Computed values

compound  space group  system  method  remark  result
WMoSi2C4  P3m1  P3m1 order with 10% unlike pairs  r²SCAN  doubtful: it includes the strain energy of another functional's geometry  energy relative to the P3m1 order with 20% unlike pairs 14.69 meV/atom
SnGe$_7$S$_2$Se$_6$  Pm, monoclinic  -  PBE0@PBE  -  computed band gap 1.63 eV
CuRu$_3$  R$\bar{3}$m, rhombohedral  -  SevenNet-l3i5 (machine-learned potential)  without LO-TO splitting  top optical phonon 256 cm⁻¹
ScInN$_2$  P4/mmm, tetragonal  -  PBEsol0  -  computed smallest direct gap 2.405 eV